First-principles data

r2SCAN meta-GGA gives orthorhombic BaCa$_{3}$Ir$_{2}$Ag$_{2}$N$_{2}$ [Fmmm] a formation energy of -0.6 eV per atom. revTPSS gives stannite-type Cu$_{2}$HgGeS$_{4}$ (remark: doubtful: it includes the strain energy of another functional's geometry) a formation energy of -0.2 eV per atom. rev-vdW-DF2 gives Pb3Mg2S5 [R-3m] (remark: doubtful: it includes the strain energy of another functional's geometry) a formation energy of -1.0 eV per atom. DFT-LDA predicts that trigonal ordered Mg$_{0.125}$Cd$_{0.875}$Te [P3m1] (remark: doubtful: it includes the strain energy of another functional's geometry) has a formation energy of -0.3 eV per atom. WC predicts that tetragonal AuIn$_{2}$ [I4/mcm] has a formation energy of -0.2 eV per atom. When AuIn2 (Fm-3m) is measured, the formation enthalpy is -18 kcal/mol (298.15 K). TM gives half-Heusler YPdSb a formation energy of -1.1 eV per atom. HSE06+D3(BJ) gives trigonal ZrMo$_{3}$S$_{5}$Te$_{3}$ [P3m1] a formation energy of -0.8 eV per atom. DFT (PBEsol) gives tetragonal TaV$_{5}$Rh$_{2}$ [P$\bar{4}$m2] a formation energy of -0.3 eV per atom.